At the PET-OMat-S (machine-learned potential) level, Nb2ZrCN2 in I4/mmm (remark: without LO-TO splitting) shows a highest zone-center phonon of 645 cm-1.
At the LDA level, a 2D sheet of tin(II) oxide (SnO) (uniaxial strain εxx = +4.8%, x ∥ shortest lattice vector) shows an electron affinity of 2.82 eV.
At the LDA level, W3MoSe5Te3 in P3m1, trigonal (remark: doubtful: it includes the strain energy of another functional's geometry) shows a formation energy of -0.42 eV/atom.
According to EAM (force field), FePtNi2 in Pmm2 has a lowest optical phonon at the zone centre (negative if imaginary) of 70.72 cm⁻¹.
According to PET-OMat-S (machine-learned potential), YCd3 in Fm-3m (at 4 GPa) (remark: without LO-TO splitting) has a highest zone-center phonon of 167 cm-1.
In experiments on unstrained WO3 (P21/c), the smallest direct gap is 3.5 eV (direct optical gap, photoelectrochemical). According to HSE06@PBE, tungstia (WO3) in P4/nmm, tetragonal (biaxially strained by -1.5% in the (110) plane) has a computed smallest direct gap of 2.207 eV.
According to GFN1-xTB (tight binding), SiGe in Cm (-0.8% biaxial strain in the (010) plane) has an energy relative to the unstrained cell of 1.408 meV/atom and a mean in-plane stress, positive in tension of -1.229 GPa.
At the PBE level, Rb2NiTe2 in Immm, orthorhombic shows a formation energy of -0.65 eV/atom.
At the PBE level, Hf3TiC4 in P4/mmm, tetragonal shows a density of states within about 0.2 eV of the Fermi level of 0.143 states/eV per atom.
At the PBEsol level, CdSiN2 in Cm shows a density of 5.792 g/cm³, a mean distance to the nearest neighbour of 1.833 Å, a lattice constant a of 5.401 Å, a lattice constant b of 3.118 Å, a lattice constant c of 5.738 Å and a β of the conventional cell of 90.00 °.
According to PET-MAD-S 1.6 (machine-learned potential), NbW3CN3 in P3m1, trigonal has a lowest optical phonon at the zone centre (negative if imaginary) of 68.04 cm⁻¹.
At the PET-MAD-S 1.6 (machine-learned potential) level, scandium orthoaluminate (ScAlO3) in R3m, rhombohedral (uniaxial [11-20] strain of +2%) shows an energy relative to the unstrained cell of 2.685 meV/atom and a uniaxial stress, positive in tension of 4.112 GPa.